Simulation summary

* a free-standing (101) film of 7 cation layers cut from monoclinic (P21/c) HfO2, bare: r²SCAN+rVV10 (remark: not checked against measurements) average metal–oxygen bond distance for surface O bonded to 2 cations 1.98 Å, mean Bader charge of 2-coordinate oxygen at the surface -1.26 e, average metal–oxygen bond distance for surface O bonded to 3 cations 2.11 Å, mean Bader charge of 3-coordinate oxygen at the surface -1.32 e, average metal–oxygen bond distance for surface O bonded to 4 cations 2.17 Å, mean Bader charge of 4-coordinate oxygen at the surface -1.36 e
* (101)-oriented α-cristobalite SiO₂ with a single-silanol surface concentration of 4.9 × 10¹⁴ cm⁻², C atom (in a molecule with no bond to the surface; bonded to 3 H and C; one of 3 alike) of intact adsorbed NEt3, coverage 0.61 per nm²: r²SCAN ΔSCF on r²SCAN+rVV10 geometries (remark: its lab check passed, but had no case like this) C 1s core-level binding energy (CLBE, from the surface's pre-adsorption vacuum level, aligned to one measured peak) 290.39 eV
* low-density a-InGaZnO₄ model with ρ = 5.53 g·cm⁻³, O atom (bonded to 1 In, 1 Ga and 1 Zn; 2.86 Å from the defect) at an O vacancy holding one H (charge -1; as H on metal; the missing O was bonded to 1 In and 2 Ga; nearest metals Ga at 1.6 Å, In at 2.1 Å, Ga at 2.5 Å, Zn at 3.4 Å and In at 3.5 Å): r2SCAN meta-GGA (remark: not checked against measurements; a learned potential made the glass; metals trap two of the electrons, and in HSE06 such forms are almost never as stable as charge +1; includes a lasting rearrangement of the glass; without the cell's charged background, about 0.2 eV higher per unit of positive charge; with the core hole its sign may differ) initial-state chemical shift of the O 1s binding energy from its mean in the defect-free film -0.20 eV, O 1s binding energy shift in the initial-state approximation, relative to the same atom without the defect -0.05 eV
* adsorbed H₂ on Ru(0001) with preadsorbed CO at 9.8 per nm², 1.02 nm² cell: rev-vdW-DF2 shortest adsorbate-to-substrate H–Ru bond distance 1.85 Å, intra-adsorbate H–H bond length 0.83 Å
* (0001) face of beta-Si₃N₄ carrying 6.0 NH₂ sites and 6.0 NH sites per nm², band of the symmetric C-H stretch of CH3 bonded to Si (2 modes per cell) at the reacting site after the step N-H* + SiMe3Cl → N-SiMe2Cl* + CH4, 1.5 nm² cell: r²SCAN+rVV10 (remark: the product may have lower forms) mean bond distance of the stretching bonds 1.094 Å, Cartesian interatomic force constant along the bond 30.1 eV/Å²
* Mo(NH)(PF₃)₂* → Mo(PF₃)₂* + NH* on the Mo/N-terminated β-Mo₂N(001) surface: RPBE//rev-vdW-DF2 transition-state energy relative to the adsorbed reactant 0.86 eV